With optB88-vdW on rev-vdW-DF2 geometries, we obtain for an ordered monolayer of the thiol C6HF5S (R-SH → RS* + ½ H2, R = pentafluorophenyl) on bare Ta(110) (4.35 molecules per nm², 2 per cell) (remark: not checked against measurements) a reaction energy per molecule (from the uncoated surface and the gas, negative if favourable) of -3.07 eV.
Calculations on an ordered monolayer of the thiol C6H5F9S (R-SH → RS* + H*, R = 1H,1H,2H,2H-perfluorohexyl, H* on a surface anion) on adsorbate-free anatase TiO2(101) (3.45 molecules per nm², 2 per cell) with rev-vdW-DF2 (remark: not checked against measurements; protons moved, so the layer isn't quite the equation's product) yield a reaction energy per molecule (from the uncoated surface and the gas, negative if favourable) of -1.21 eV and a reaction energy per area (from the uncoated surface and the gas, negative if favourable) of -4.2 eV/nm².